formula & space group & theory & result \\
\hline
C₂₄H₃₄Cl₂N₄NiO₄P₂S₄ & P1̄ & r2SCAN+rVV10 & electron occupation of the 2p subshell per nitrogen atom 3.7; occupied N 2p band centre relative to the VBM -5.97 eV; electron occupation of the 1s subshell per hydrogen atom 0.7; occupied H 1s band centre relative to the VBM -6.25 eV; electron occupation of the 3d subshell per nickel atom 8.7; occupied Ni 3d band centre relative to the VBM -0.90 eV \\
EuSiF₆ & R3̄m & DFT-r2SCAN & electron occupation of the 5d subshell per europium atom 0.5; occupied Eu 5d band centre relative to the VBM -8.95 eV; electron occupation of the 4f subshell per europium atom 7.0; occupied Eu 4f band centre relative to the VBM -0.06 eV; electron occupation of the 3p subshell per silicon atom 0.6; occupied Si 3p band centre relative to the VBM -10.62 eV \\
Mn2Nb3VO12 & Pc & r2SCAN+U & electron occupation of the 2p subshell per oxygen atom 4.9; occupied O 2p band centre relative to the VBM -3.69 eV \\
PdAu₅Sn₈ & I4̄ & DFT-r2SCAN & electron occupation of the 5p subshell per tin atom 2.4; Sn 5p-band center vs. EF (occupied states) -3.54 eV \\
KNaNb₂O₆ & Pm & DFT-r2SCAN & electron occupation of the 3p subshell per potassium atom 6.0; occupied K 3p band centre relative to the VBM -11.26 eV; electron occupation of the 4d subshell per niobium atom 2.6; occupied Nb 4d band centre relative to the VBM -3.70 eV; electron occupation of the 2p subshell per oxygen atom 4.9; occupied O 2p band centre relative to the VBM -2.31 eV \\
Rb₂NpI₄Cl₂ & C2/m & r2SCAN+U & electron occupation of the 4p subshell per rubidium atom 6.0; occupied Rb 4p band centre relative to the VBM -10.13 eV; electron occupation of the 6d subshell per neptunium atom 2.3; electron occupation of the 5f subshell per neptunium atom 3.9; occupied Np 5f band centre relative to the VBM -1.41 eV; electron occupation of the 5p subshell per iodine atom 5.4 \\
V12Rh3Ir & Pmmm & DFT-r2SCAN & electron occupation of the 3d subshell per vanadium atom 3.9; V 3d-band center vs. EF (occupied states) -1.89 eV; electron occupation of the 4d subshell per rhodium atom 8.2; Rh 4d-band center vs. EF (occupied states) -3.80 eV; electron occupation of the 5d subshell per iridium atom 7.8; Ir 5d-band center vs. EF (occupied states) -4.10 eV \\
La2Ag3GaAl4 & P-4m2 & DFT-r2SCAN & electron occupation of the 4s subshell per gallium atom 1.1; Ga 4s-band center vs. EF (occupied states) -6.74 eV; electron occupation of the 4p subshell per gallium atom 2.3; Ga 4p-band center vs. EF (occupied states) -3.07 eV; electron occupation of the 3p subshell per aluminum atom 2.3; Al 3p-band center vs. EF (occupied states) -2.58 eV \\
Zr₄AlGe & P4/mcc & DFT-r2SCAN & electron occupation of the 4p subshell per germanium atom 3.0; Ge 4p-band center vs. EF (occupied states) -2.77 eV \\
Ti₃Nb & I4/mmm & DFT-r2SCAN & electron occupation of the 3d subshell per titanium atom 2.9; Ti 3d-band center vs. EF (occupied states) -1.28 eV; electron occupation of the 4d subshell per niobium atom 4.6; Nb 4d-band center vs. EF (occupied states) -1.55 eV \\
Ta₂NbRu₃ & P4/mmm & DFT-r2SCAN & electron occupation of the 5d subshell per tantalum atom 3.7; Ta 5d-band center vs. EF (occupied states) -3.83 eV; electron occupation of the 4d subshell per niobium atom 4.1; Nb 4d-band center vs. EF (occupied states) -2.34 eV; electron occupation of the 4d subshell per ruthenium atom 7.3; Ru 4d-band center vs. EF (occupied states) -3.36 eV \\
Tl₂CeI₄Br₂ & C2/m & r2SCAN+rVV10 & electron occupation of the 6s subshell per thallium atom 2.0; occupied Tl 6s band centre relative to the VBM -3.95 eV; electron occupation of the 6p subshell per thallium atom 0.8; electron occupation of the 5d subshell per cerium atom 2.1; electron occupation of the 4f subshell per cerium atom 1.0; occupied Ce 4f band centre relative to the VBM -0.77 eV \\
Gd₂CI₂ & P3̄m1 & r2SCAN+rVV10 & electron occupation of the 5d subshell per gadolinium atom 1.9; electron occupation of the 4f subshell per gadolinium atom 7.1; occupied Gd 4f band centre relative to the VBM -4.28 eV; electron occupation of the 2p subshell per carbon atom 3.4; occupied C 2p band centre relative to the VBM -0.70 eV; electron occupation of the 5p subshell per iodine atom 5.2 \\
YScPtGa & Amm2 & DFT-r2SCAN & electron occupation of the 4d subshell per yttrium atom 2.1; Y 4d-band center vs. EF (occupied states) -2.23 eV; electron occupation of the 3d subshell per scandium atom 1.7; Sc 3d-band center vs. EF (occupied states) -1.89 eV; electron occupation of the 5d subshell per platinum atom 9.0; Pt 5d-band center vs. EF (occupied states) -3.50 eV \\
Mg8AuSn2 & Immm & DFT-r2SCAN & electron occupation of the 5d subshell per gold atom 9.8; Au 5d-band center vs. EF (occupied states) -5.44 eV; electron occupation of the 5s subshell per tin atom 1.8; Sn 5s-band center vs. EF (occupied states) -7.81 eV; electron occupation of the 5p subshell per tin atom 4.4; Sn 5p-band center vs. EF (occupied states) -2.98 eV \\
Cu₂MnCr₃O₈ & R3̄m & r2SCAN+U & electron occupation of the 3d subshell per copper atom 9.5; Cu 3d-band center vs. EF (occupied states) -2.51 eV; electron occupation of the 3d subshell per manganese atom 4.8; Mn 3d-band center vs. EF (occupied states) -5.26 eV; electron occupation of the 3d subshell per chromium atom 4.1; Cr 3d-band center vs. EF (occupied states) -3.02 eV \\
YZrCu4Si4 & P4/mmm & DFT-r2SCAN & electron occupation of the 3p subshell per silicon atom 3.3; Si 3p-band center vs. EF (occupied states) -4.18 eV \\
Sc2InSi & Amm2 & DFT-r2SCAN & electron occupation of the 3p subshell per silicon atom 3.2; Si 3p-band center vs. EF (occupied states) -2.57 eV \\
RbSiHSe₃ & C2/m & r2SCAN+rVV10 & electron occupation of the 4p subshell per rubidium atom 6.0; occupied Rb 4p band centre relative to the VBM -10.76 eV; electron occupation of the 3p subshell per silicon atom 2.3; electron occupation of the 1s subshell per hydrogen atom 0.7; occupied H 1s band centre relative to the VBM -5.05 eV; electron occupation of the 4p subshell per selenium atom 4.6 \\
RhPtSn2 & Pmc21 & DFT-r2SCAN & electron occupation of the 5p subshell per tin atom 2.5; Sn 5p-band center vs. EF (occupied states) -3.64 eV \\
CaSc2Au3 & P4/mmm & DFT-r2SCAN & electron occupation of the 3d subshell per scandium atom 1.9; Sc 3d-band center vs. EF (occupied states) -2.46 eV; electron occupation of the 5d subshell per gold atom 9.6; Au 5d-band center vs. EF (occupied states) -5.07 eV \\
ZrTi2Al2 & P4/mbm & DFT-r2SCAN & electron occupation of the 4d subshell per zirconium atom 3.1; Zr 4d-band center vs. EF (occupied states) -1.38 eV; electron occupation of the 3d subshell per titanium atom 2.9; Ti 3d-band center vs. EF (occupied states) -1.20 eV; electron occupation of the 3p subshell per aluminum atom 2.4; Al 3p-band center vs. EF (occupied states) -2.43 eV \\
TiV₂Ir₅ & Pbam & DFT-r2SCAN & electron occupation of the 3d subshell per titanium atom 2.8; Ti 3d-band center vs. EF (occupied states) -2.53 eV; electron occupation of the 3d subshell per vanadium atom 3.8; V 3d-band center vs. EF (occupied states) -2.51 eV; electron occupation of the 5d subshell per iridium atom 7.9; Ir 5d-band center vs. EF (occupied states) -3.69 eV \\
RhPdBi₂ & P3̄m1 & DFT-r2SCAN & electron occupation of the 4d subshell per rhodium atom 8.5; Rh 4d-band center vs. EF (occupied states) -2.34 eV; electron occupation of the 4d subshell per palladium atom 9.3; Pd 4d-band center vs. EF (occupied states) -3.21 eV; electron occupation of the 6s subshell per bismuth atom 1.8; Bi 6s-band center vs. EF (occupied states) -11.27 eV \\
C₃₂H₃₀Si₂ & P1̄ & r2SCAN+rVV10 & electron occupation of the 3p subshell per silicon atom 1.9; occupied Si 3p band centre relative to the VBM -5.96 eV; electron occupation of the 2p subshell per carbon atom 3.1; occupied C 2p band centre relative to the VBM -5.67 eV; electron occupation of the 1s subshell per hydrogen atom 0.6; occupied H 1s band centre relative to the VBM -5.86 eV \\
CaMg10Ag2 & Fmmm & DFT-r2SCAN & electron occupation of the 4d subshell per silver atom 9.9; Ag 4d-band center vs. EF (occupied states) -5.30 eV \\
C₁₂H₂₈N₆NiO₆ & P1̄ & r2SCAN+rVV10 & electron occupation of the 2p subshell per carbon atom 2.8; occupied C 2p band centre relative to the VBM -6.69 eV; electron occupation of the 2p subshell per oxygen atom 4.4; occupied O 2p band centre relative to the VBM -4.74 eV \\
BaRhPd₂Ga₄ & R3̄m & DFT-r2SCAN & electron occupation of the 4s subshell per gallium atom 1.2; Ga 4s-band center vs. EF (occupied states) -6.54 eV; electron occupation of the 4p subshell per gallium atom 2.2; Ga 4p-band center vs. EF (occupied states) -3.31 eV \\
Zr₃Cu & P4/mmm & DFT-r2SCAN & electron occupation of the 4d subshell per zirconium atom 3.1; Zr 4d-band center vs. EF (occupied states) -1.57 eV; electron occupation of the 3d subshell per copper atom 9.7; Cu 3d-band center vs. EF (occupied states) -3.49 eV \\
Ce₂InBr₈ & C2/m & r2SCAN+U & electron occupation of the 5d subshell per cerium atom 1.6; electron occupation of the 4f subshell per cerium atom 1.2; occupied Ce 4f band centre relative to the VBM -1.20 eV; electron occupation of the 5s subshell per indium atom 1.4; occupied In 5s band centre relative to the VBM -4.34 eV; electron occupation of the 5p subshell per indium atom 1.2 \\
Rb₄Ni₃F₁₀ & I4/mmm & r2SCAN+U & electron occupation of the 4p subshell per rubidium atom 6.0; occupied Rb 4p band centre relative to the VBM -7.54 eV; electron occupation of the 3d subshell per nickel atom 8.1; occupied Ni 3d band centre relative to the VBM -1.51 eV; electron occupation of the 2p subshell per fluorine atom 5.8; occupied F 2p band centre relative to the VBM -2.13 eV \\
FrLa₃F₁₀ & Fm3̄m & DFT-r2SCAN & electron occupation of the 5d subshell per lanthanum atom 0.9; occupied La 5d band centre relative to the VBM -1.70 eV; electron occupation of the 4f subshell per lanthanum atom 0.2; occupied La 4f band centre relative to the VBM -0.95 eV; electron occupation of the 2p subshell per fluorine atom 5.5; occupied F 2p band centre relative to the VBM -0.93 eV \\